Computed values

Q: What does rVV10 give for rhombohedral HfZrTiTe6 (R3, No. 146)?
A: The density of states within about 0.4 eV of the Fermi level is 0.486 states/eV per atom and the highest zone-centre vibration of the computed cell is 211.1 cm⁻¹.

Task: estimate the r²SCAN+rVV10 result for PoSe2 (C2/m).
Answer: theoretical smallest direct gap 0.801 eV

Q: What does rVV10 give for HfSTe (C2/m)?
A: The density of states within about 0.2 eV of the Fermi level is 0.143 states/eV per atom.

Q: What does PET-MAD-S 1.6 (machine-learned potential) give for orthorhombic In3BP3As (Amm2, No. 38) (remark: without LO-TO splitting)?
A: The highest zone-center phonon is 585 cm-1.

Task: estimate the PBEsol result for rhombohedral BaAuZnIn (R3m, No. 160) (remark: without LO-TO splitting).
Answer: highest zone-center phonon 166 cm-1

Q: What does HSE06 give for hexagonal In2Bi (P63/mmc, No. 194)?
A: The theoretical band gap is 0.00 eV.

Q: What does r²SCAN+D3(BJ) give for orthorhombic Cs2Li4BiSb (Pmm2, No. 25) (remark: doubtful)?
A: The static dielectric constant is 10.3.

Q: What does PBEsol give for trigonal Er3Sb2Te (P-3m1, No. 164)?
A: The theoretical band gap is 0.00 eV.

Task: estimate the PBEsol result for monoclinic SrSnSb2O8 (C2/m, No. 12).
Answer: electron effective mass 0.34 m_e

Q: What does HSE06 give for trigonal CsAlBiH (P3m1, No. 156)?
A: The theoretical band gap is 1.15 eV.

Q: What does LDA give for tetragonal CaAlGa3 (I-4m2, No. 119) (remark: doubtful: it includes the strain energy of another functional's geometry)?
A: The formation energy is -0.39 eV/atom.

Task: estimate the r2SCAN result for tetragonal Fe3RuPt4 (I4/mmm, No. 139) (remark: not the ground state).
Answer: density of states within about 0.4 eV of the Fermi level 0.600 states/eV per atom, spin polarisation near the Fermi level -7.86 %, shear modulus (Hill average) 111.5 GPa, Young's modulus (Hill average) 288.7 GPa, highest zone-centre vibration of the computed cell 239.0 cm⁻¹ and largest spin moment on one atom 3.317 μB